According to PBE0-D3(BJ), gaseous ZrCl4(NCMe) (NCMe: acetonitrile) has a Zr-Cl distance (centre to ligand) of 2.349 Å, a Zr-N distance (centre to ligand) of 2.394 Å, an intrinsic atomic orbital charge on the central Zr of 1.27 e and a Bader charge on the central Zr of 2.43 e.
According to ωB97X-D3(BJ), gaseous ZrCl2(NH2)⁺ (singlet, cation of: amidodichlorozirconium) has a Zr-Cl distance (center to ligand) of 2.272 Å, a Zr-N distance of 1.947 Å, a Cl-Zr-Cl angle of 118 degrees and a Cl-Zr-N angle of 110 degrees.
According to ωB97X-D3(BJ), gaseous ZrCl2(OMe)2 (name: dichlorodimethoxozirconium) has a Zr-Cl distance (center to ligand) of 2.366 Å, a Zr-O distance (center to ligand) of 1.890 Å, a Cl-Zr-Cl angle of 111 degrees, a Cl-Zr-O angle of 109 degrees and a O-Zr-O angle of 110 degrees.
According to ωB97X-D3(BJ), gaseous ZrCl(OMe) (name: chloro(methoxo)zirconium) (remark: a ground state's spin is unsure) has a Zr-Cl distance of 2.385 Å, a Zr-O distance of 1.910 Å and a Cl-Zr-O angle of 144 degrees.
At the ωB97X-D3(BJ) level, the encounter complex in the gas-phase protolytic reaction of ZrCl4 with H2O2 yielding Zr(OOH)Cl3 and HCl (singlet state) shows a Zr-Cl distance (bond that the reaction breaks) of 2.37 Å, a Zr-Cl Mayer bond order (bond that the reaction breaks) of 0.96, a H-O distance (bond that the reaction breaks) of 0.98 Å, a H-O Mayer bond order (bond that the reaction breaks) of 0.93, a Zr-O distance (bond that the reaction forms) of 2.38 Å and a Zr-O Mayer bond order (bond that the reaction forms) of 0.29.
According to ωB97X-D3(BJ), the transition state for the abstraction channel leading to ZrCl3 + SiH3Cl in the gas-phase reaction of ZrCl4 with SiH3 (doublet reaction channel) has a Zr-Cl distance (breaking bond) of 2.50 Å, a Zr-Cl Mayer bond order (breaking bond) of 0.61, a Si-Cl distance (forming bond) of 2.36 Å and a Si-Cl Mayer bond order (forming bond) of 0.60.
At the ωB97X-D3(BJ) level, gaseous ZrCl2(NH2)2⁺ (doublet, cation of: diamidodichlorozirconium) shows a Zr-Cl distance (center to ligand) of 2.294 Å, a shortest Zr-N distance (center to ligand) of 2.071 Å, a longest Zr-N distance (center to ligand) of 2.084 Å, a Cl-Zr-Cl angle of 124 degrees, a Cl-Zr-N angle of 111 degrees and a N-Zr-N angle of 81 degrees.
According to ωB97X-D3(BJ), the initial complex formed between ZrCl4 and SiF2 in the gas phase en route to the insertion product Zr(SiClF2)Cl3 (singlet state) has a Zr-Cl distance (bond that the reaction breaks) of 2.46 Å, a Zr-Cl Mayer bond order (bond that the reaction breaks) of 0.71, a Zr-Si distance (bond that the reaction forms) of 3.43 Å, a Zr-Si Mayer bond order (bond that the reaction forms) of 0.05, a Si-Cl distance (bond that the reaction forms) of 2.52 Å and a Si-Cl Mayer bond order (bond that the reaction forms) of 0.45.